1. amorphous multicomponent oxide with In, Ga and Zn cations in a mole ratio of 3:2:1, O atom (bonded to 2 In, 1 Ga and 1 Zn at 1.98 to 2.25 Å), defect-free quenched configuration #5: r2SCAN with semicore states (remark: such values missed their lab check; a learned potential made the glass; the sign means little, as η is near 1) quadrupole coupling C_Q of ¹⁷O -1.95 MHz
2. cubic BAs, Cl<sub>As</sub> center, q = +2, defect density 1×10²⁰ cm⁻³, without phonon-carrier scattering: r2SCAN + T-matrix and Boltzmann transport (remark: this method missed its lab check on dopants that give free carriers; rough, as an atom is too loosely held to be harmonic) mean phonon-defect scattering rate from the force-constant change alone (1.5 THz) 27 ns⁻¹, mean phonon-defect scattering rate from the force-constant change alone (2 THz) 410 ns⁻¹, mean phonon-defect scattering rate from the force-constant change alone (3 THz) 21 ns⁻¹, mean phonon-defect scattering rate from the force-constant change alone (4 THz) 36 ns⁻¹, mean phonon-defect scattering rate from the force-constant change alone (6 THz) 59 ns⁻¹, mean phonon-defect scattering rate from the force-constant change alone (8 THz) 69 ns⁻¹
3. Mo interstitial in a-GeSe, net charge +5, mean of per-cell minimum-energy sites: r²SCAN (remark: a learned potential made the glass) Bader charge of Mo 1.08 e, net spin moment 1 μB
4. Mg-W codoped zincblende AlN with 12.5% and 4.17% of the cations replaced, respectively, zero external stress, random alloy modelled by one Al<sub>40</sub>Mg<sub>6</sub>W<sub>2</sub>N<sub>48</sub> SQS: HSE06 on r2SCAN+rVV10 geometries (remark: not checked against measurements) highest filled level relative to the wurtzite phase's (aligned at the anions) 0.25 eV, lowest empty level relative to the wurtzite phase's (aligned at the anions) -0.12 eV
5. argutite (GeO<sub>2</sub>), Cu<sub>Ge</sub> center, charge +1, spin 2, about C2v symmetry, nucleus: Cu with 6 O at 1.90 to 1.98 Å, part of the defect and with the most spin: HSE06 (remark: transition-metal guests' couplings missed their lab check; much of the isotropic part may be the PAW potential's error; the orbital term is left out, and may be large) principal ⁶³Cu hyperfine value (smallest in size) -144 MHz, principal ⁶³Cu hyperfine value (middle in size) -159 MHz, principal ⁶³Cu hyperfine value (largest in size) -177 MHz, core-polarization part of the isotropic ⁶³Cu hyperfine coupling -84.7 MHz
6. the aqueous oxidation of the Si-Si bond of Si(OH)3-Si(SiH3)3 (a cluster model of silicon) by H2O2, 3 further explicit waters, etchant at 1 mol/L, multistep oxidation: ωB97M-V/C-PCM//B3LYP-D4 (remark: this method missed its lab check) Gibbs energy of the reactant complex relative to the separated reactants (25 °C) 20.4 kJ/mol, Gibbs energy of the intermediate relative to the separated reactants (adduct, 25 °C) 79.6 kJ/mol, Gibbs energy of the second transition state relative to the separated reactants (Si-O forms, Si-Si breaks, O-O breaks and 2 H transfers, 25 °C) 100.1 kJ/mol, Gibbs energy of the product complex relative to the separated reactants (25 °C) -500.3 kJ/mol
7. (2×2)-O_hcp/Ru(0001) at θ_O = 0.25, C atom (in CH3Zn; bonded to 3 H and Zn) of reacted ZnMe2 (split into CH3Zn (on Ru) and CH3 (on Ru)), at a coverage of 0.99/nm²: RPBE ΔSCF on r2SCAN+rVV10 geometries (remark: its lab check passed, but had no case like this; other products may be lower) core-level C 1s binding energy (from the Fermi level, calibrated to one measured line) 282.99 eV
8. hafnon (HfSiO<sub>4</sub>), Fe<sub>Hf</sub> center, M<sub>tot</sub> = 6 μ_B at q = 0, M<sub>tot</sub> = 5 μ_B at q = -1: HISS (remark: the spin is unsure; from an extrapolated curve; such values missed their lab check) relaxation energy (charge 0, from the geometry of charge -1) 1.45 eV, Huang Rhys factor (charge 0, from the geometry of charge -1) 39
9. surface reaction N<sub>2</sub>H<sub>4</sub>* → NH<sub>2</sub>NH* + H* over Mo(110) in the presence of 2.3 adsorbed acac groups per nm², 1.75 nm² cell, acac: acetylacetonate: r2SCAN+rVV10//rev-vdW-DF2 (remark: the same calculation in rev-vdW-DF2 missed its lab check on clean surfaces' barriers; the layer has a lower arrangement that the search missed; the clean surface's cell may differ in width) energy of the transition state less that on the clean surface, both relative to the gas 0.46 eV
10. vacuum-separated HfO<sub>2</sub> (100) slab containing 6 cation planes and constructed from the non-centrosymmetric orthorhombic structure (space group Pca2_1), polar axis along c, 1×2 supercell, clean surfaces, 2 Lu substituting for Hf in the outermost cation layer, 1 O vacancy, both per 51 Å² supercell: r2SCAN+rVV10 (remark: this method missed its lab check; the doped film is only metastable; the doped film is only metastable with the dopants in the middle; includes a rearrangement of a face with the dopants in the middle) segregation energy from the film's middle (negative if favorable) -0.465 eV per Lu
11. 4H-SiC (P6<sub>3</sub>mc), (Ti<sub>Si</sub> + O<sub>i</sub>) complex, lowest-energy configuration for each charge state: DD-r2SCAN (remark: not checked against measurements) lowest principal value of the elastic dipole (positive if it expands the crystal) (charge +1, Fermi level at the valence band top) 4.5 eV, middle principal value of the elastic dipole (positive if it expands the crystal) (charge +1, Fermi level at the valence band top) 20.3 eV, highest principal value of the elastic dipole (positive if it expands the crystal) (charge +1, Fermi level at the valence band top) 38.0 eV
12. beta-Ga<sub>2</sub>O<sub>3</sub>, (Be<sub>Ga</sub> + Zr<sub>Ga</sub>) complex, lowest-energy configuration for each charge state: DD-r2SCAN (remark: not checked against measurements) relaxation volume (charge +1, Fermi level at the valence band top) 2.4 Å³, relaxation volume (charge +1, Fermi level at the conduction band bottom) 9.6 Å³
13. Al3Sc (Pm-3m), L12 structure, in shear on (111) along [-1-12], other stresses relaxed: RPBE true shear stress (at 1.4% shear strain) 1.01 GPa, true shear stress (at 3.5% shear strain) 2.49 GPa, true shear stress (at 7% shear strain) 4.76 GPa, true shear stress (at 10.5% shear strain) 6.55 GPa, true shear stress (at 14% shear strain) 7.38 GPa, true shear stress (at 17.5% shear strain) 8.32 GPa
14. a-In-Ga-O (cation ratio In:Ga = 2:1), In atom (bonded to 6 O at 2.09 to 2.53 Å), defect-free quenched configuration #6: LAK on r2SCAN geometries (remark: such values missed their lab check, which had only other elements; a learned potential made the glass) quadrupole coupling C_Q of ¹¹⁵In -208 MHz
15. Ge (Fd-3m), indium replacing germanium at the Shockley partial of 90° character, Burgers vector 1/6⟨112⟩, line along ⟨110⟩, glide plane (111), core structure: glide set, with the double-period reconstruction, one defect per 16.1 Å of line: r²SCAN (remark: this method missed its lab check in Si) binding energy to the dislocation (positive if they attract, Fermi level 0.02 eV above the valence band) 0.61 eV, binding energy to the dislocation (positive if they attract, Fermi level 0.24 eV above the valence band) 0.61 eV
16. GaP, (S<sub>P</sub> + v<sub>Ga</sub>) complex, charge -1, spin 1/2, about Cs symmetry, nucleus: Ga with 4 P at 2.37 to 2.41 Å, 2.37 Å from the atom with the most spin, mean of 2 alike: PBEsol on HSE06 geometries net spin on the atom (in its Voronoi cell) 0.025 electrons
17. hydroxylated (001) face of anatase-phase TiO<sub>2</sub> bearing 4.7 terminal OH groups per square nanometer, C atom (in C8H19O3Ti; bonded to O and 3 C; one of 2 alike) of the adsorbed product of the step O-Ti(OtBu)3* + H2O → O-Ti(OH)(OtBu)2* + tBuOH (earlier: Ti(OtBu)4 binds at O-H and loses OtBu as tBuOH), at a coverage of 0.78/nm²: r2SCAN+rVV10 (remark: the real surface's full reconstruction is left out; the product may have lower forms) bond length C-O 1.43 Å, shortest bond length C-C 1.52 Å, longest bond length C-C 1.53 Å, height above the adsorbate-free surface's top heavy atom 3.1 Å
18. amorphous Ga-Zn oxide (Ga:Zn = 2:1), O atom (bonded to 2 Ga and 1 Zn; 3.19 Å from the defect) at interstitial H (charge -1; as H on metal; nearest metals Zn at 1.7 Å, Ga at 1.7 Å, Ga at 3.2 Å, Ga at 3.3 Å and Ga at 3.4 Å): r²SCAN (remark: not checked against measurements; a learned potential made the glass; usually not the lowest form at this charge; includes a lasting rearrangement of the glass; without the cell's charged background, about 0.2 eV higher per unit of positive charge; with the core hole its sign may differ) initial-state O 1s binding-energy shift (relative to its element's mean in the defect-free film) 0.26 eV, initial-state O 1s binding-energy shift (relative to the same atom without the defect) 0.14 eV
19. bare (110) surface of RuAl, ordered monolayer of the carboxylic acid C12H24O2 (R-COOH → RCOO* + ½ H2, R = undecyl), molecular coverage 5.32 nm⁻², 2 per periodic cell: optB88-vdW on rev-vdW-DF2 geometries (remark: not checked against measurements; r2SCAN+rVV10's magnetism here may be an artefact; noisy by about 0.05 eV) work function of the uncoated surface 4.91 eV
20. a-In-Zn-O (cation ratio In:Zn = 2:1), In atom (with a share of the trapped electrons; neighbours O at 2.09, 2.15, 2.21 and 2.34 Å; nearest metal Zn at 2.93 Å; 2.01 Å from the defect) at an O vacancy (charge 0; the missing O was bonded to 4 In; nearest metals In at 2.0 Å, In at 2.0 Å, In at 2.5 Å, In at 2.6 Å and In at 3.3 Å): LAK on r2SCAN geometries (remark: such values missed their lab check, which had only other elements; a learned potential made the glass; it may ionize in a larger cell; includes a lasting rearrangement of the glass) quadrupole coupling C_Q of ¹¹⁵In 118 MHz, field-gradient asymmetry η 0.75
21. amorphous multicomponent oxide with In, Ga and Zn cations in a mole ratio of 4:2:3, O atom (of those within 4 Å) whose 1s level changes most at an O vacancy (charge 0): r2SCAN with a full core hole (remark: such values missed their lab check; a learned potential made the glass; some sites may ionize in a larger cell; some sites include a lasting rearrangement of the glass) scatter (1σ) of the shift of the centroid of the O K-edge absorption (over 23 sites) 0.18 eV, shift of the centroid of the O K-edge absorption (relative to the same atom without the defect, mean over the 3 sites where it's bonded to 2 In, 1 Ga and 1 Zn) -0.09 eV, shift of the centroid of the O K-edge absorption (relative to the same atom without the defect, mean over the 4 sites where it's bonded to 3 In and 1 Zn) -0.06 eV, shift of the centroid of the O K-edge absorption (relative to the same atom without the defect, mean over the 4 sites where it's bonded to 1 In, 1 Ga and 1 Zn) 0.17 eV
22. Al8SbAs7 (F-43m), Nb on Al's site, an ordered alloy, on the 16e site with 4 As neighbours at a mean 2.48 Å: r²SCAN Bader charge of the Nb atom (defect charge +2) 1.49 e, Bader charge of the Nb atom (defect charge +1) 1.39 e, Bader charge of the Nb atom (defect charge 0) 1.25 e
23. dehydrated a-SiO<sub>2</sub> (strained, exposed Si sites, 1.4 free OH nm⁻²), C atom (bonded to 3 H and C; 3.6 Å above the adsorbate-free surface's top heavy atom) of intact adsorbed AlEt3, at a coverage of 0.69/nm²: r2SCAN on r2SCAN+rVV10 geometries (remark: one small patch, and a learned potential made the glass; the surface is metastable, as it has a lower form; at best metastable, as a reacted form is lower) Bader charge of C (ground state) -0.02 e, Bader charge of C (with the core hole, counting its charge) -1.07 e, adsorbate's gain of Bader electrons with the core hole (which overstates the charge transfer) 0.05
24. single Al adatom at a close-packed step of Ir(100): transition-state theory on PBEsol with r2SCAN+rVV10's prefactor (remark: the same calculation in r2SCAN+rVV10 missed its lab check on barriers; the prefactor is assumed, and may be tenfold off) rate per path of descending the step by exchange (25 °C) 1.2e-17 s⁻¹, rate per path of descending the step by exchange (100 °C) 1.2e-11 s⁻¹, rate per path of descending the step by exchange (250 °C) 8e-05 s⁻¹, rate per path of descending the step by exchange (400 °C) 0.49 s⁻¹
25. splitting of surface-bound SiH<sub>3</sub>Cl into adsorbed SiH<sub>2</sub>Cl and one hydrogen adatom on the silicon-terminated (112) face of tetragonal WSi<sub>2</sub> precovered with 12.9 oxygen atoms per square nanometer, surface cell area 1.24 nm²: harmonic transition-state theory on optB88-vdW//rev-vdW-DF2 (remark: the same calculation in rev-vdW-DF2 missed its lab check on clean surfaces' barriers; the surface itself rearranges; it may split as it lands; may include a further rebuilding of the surface) log10 of the forward rate constant in s⁻¹ (200 °C) -1.2, log10 of the forward rate constant in s⁻¹ (300 °C) 1.1, log10 of the forward rate constant in s⁻¹ (400 °C) 2.8
26. interstitial H in amorphous In-Zn oxide (In:Zn = 1:2), 156-atom sample no. 2, Fermi level at the conduction band minimum, against ½H2: HSE06 (relaxed in HSE06) (remark: a learned potential made the glass; not checked against measurements; includes a lasting rearrangement of the glass) formation energy at the most stable site (charge -1, as a hydroxyl beside two trapped electrons) 0.07 eV
27. monoclinic HfO<sub>2</sub>, (Al<sub>Hf</sub> + Nb<sub>Hf</sub>) complex, charge -1, spin 1/2, about C1 symmetry, nucleus: Hf with 7 O at 2.04 to 2.26 Å, 3.47 Å from the atom with the most spin: r2SCAN on HSE06 geometries net spin on the atom (in its Voronoi cell) 0.005 electrons
28. clean Co(0001), surface Co atom (bonded to 9 Co, and to F of the adsorbate; level with the adsorbate-free surface's top heavy atom; one of 6 alike) beside reacted SF4 (split into F2S (on Co) and 2 × F (on Co)), at a coverage of 1.19/nm²: PBEsol ΔSCF on r2SCAN+rVV10 geometries (remark: its lab check passed, but had no case like this; its calibration, in a metal, may not carry over; other products may be lower; about the mean of a spin-split line) core-level Co 2p3/2 binding energy (from the Fermi level, calibrated to one measured line) 778.19 eV
29. ligand-exchange reaction SiH<sub>2</sub>(CH<sub>3</sub>)[N(CH<sub>3</sub>)<sub>2</sub>] + AlH<sub>3</sub> → SiH<sub>3</sub>N(CH<sub>3</sub>)<sub>2</sub> + AlH<sub>2</sub>(CH<sub>3</sub>) in the gas phase: PW6B95-D3(BJ)//ωB97X-D3(BJ) (remark: not checked against measurements) reaction enthalpy at 298 K 1.2 kJ/mol
30. a-In-Ga-O (cation ratio In:Ga = 1:1), O atom (bonded to 3 In; 3.39 Å from the defect) at interstitial H (charge -1; as a hydroxyl; nearest metals Ga at 2.3 Å, Ga at 2.6 Å, In at 2.6 Å, Ga at 2.7 Å and In at 2.7 Å): LAK on r2SCAN geometries (remark: such values missed their lab check; a learned potential made the glass; metals trap two of the electrons, and in HSE06 such forms are almost never as stable as charge +1; includes a lasting rearrangement of the glass) quadrupole coupling C_Q of ¹⁷O 4.43 MHz
31. monoclinic ZrO<sub>2</sub>, (Ge<sub>Zr</sub> + Hf<sub>Zr</sub>) complex, charge -1, spin 1/2, about C1 symmetry, nucleus: Zr with 7 O at 2.04 to 2.28 Å, 3.65 Å from the atom with the most spin: r2SCAN on HSE06 geometries (remark: this charge is never the stable one) quadrupole coupling eQVzz/h of ⁹¹Zr -21.4 MHz, net spin on the atom (in its Voronoi cell) 0.012 electrons
32. aqueous conversion of [Hf(C9H6NO)(OH)(H2O)5]²⁺ (dodecahedral, singlet, ligand bound by 1 phenolic O and 1 ring N) to [Hf(C9H7NO)(OH)2(H2O)4]²⁺ (capped trigonal prismatic, singlet, ligand bound by 1 phenolic O, protonated at ring N), balanced by liquid water; ligand, in any protonation state: 8-hydroxyquinolinate: LC-ωPBE-D3(BJ)/SMD//B3LYP-D4 with no outer waters (remark: not checked against measurements) standard Gibbs energy change at 25 °C 1.0 kJ/mol